crystal	symmetry	functional	net magnetic moment [μB/atom]
Lu2TiO5	Pnma, orthorhombic	r2SCAN+U	0.00